DFT results

HSE06 predicts that beta-Cu₃Ti has an E_form of 0.0 eV per atom.

PBEsol predicts that AuPdSn₈ in P2/c, No. 13 (superlattice, 2/2 stacking) has an E_form of -0.2 eV per atom.

MACE-MPA-0 (machine-learned potential) gives NiPdPt₂Si₂ in P3m1, No. 156 an E_form of -0.6 eV per atom.

RPA@r²SCAN predicts that GeSiY in I4̄m2, No. 119 (superlattice, 1/1 stacking) has an E_form of -0.5 eV per atom.